First-principles data

DFT-PBEsol gives α-anhydrous cadmium sulfate (external pressure of 8 GPa) a bulk modulus B of 116 GPa.
DFT (r2SCAN) gives YIn6GaN8 (space group P3m1) a mass density of 6.470 g/cm^3, an average nearest-neighbor distance of 2.128 Å, a lattice constant a of 3.534 Å, a unit cell dimension c of 22.78 Å and a mean Y-site bond distance (CN = 4) of 2.214 Å.
PET-OMAD-S (machine-learned potential) predicts that RbKZn2Sb2 (space group P-3m1) has a lowest Γ-point phonon frequency excluding acoustic modes (imaginary reported as negative) of 37.41 cm⁻¹.
revTPSS gives SrCa3Ni4C4 (space group I-42m) (remark: doubtful: it includes the strain energy of another functional's geometry) an E_f of 0.1 eV/atom.